Simulation summary

Within DFT-r2SCAN, UTa4C2N3 (No. 166) is found to have a formation energy of -1.02 eV per atom.
Within DFT-r2SCAN, LaPtH3 (No. 187) is found to have a formation energy of -0.58 eV per atom.
Within PBE+U, spinel MnO2 is found to have a formation energy of -1.68 eV per atom. In experiments on MnO2 (pyrolusite, P42/mnm), the formation enthalpy is -520.03 kJ/mol, or -1.7966 eV/atom (298 K).
Within DFT-PBE, LaNi3RuB4 (No. 2) is found to have a formation energy of -0.41 eV per atom.